| Compound | Space group | Case | Method | Result |
|---|---|---|---|---|
| W4RuRhAg2 | P4/mmm | 1 + 1 superlattice | r²SCAN | enthalpy of formation 0.45 eV atom⁻¹ |
| SnPb₃Se₂Te₂ | Cm | - | HSE | threshold energy for strong absorption (10 per micrometer) 1.469 eV; reflectivity R(λ = 589 nm) 57.18 %; refractive index at 589 nm 6.131; k (589 nm) 2.535; refractive index at 193 nm 1.078; k (193 nm) 1.505 |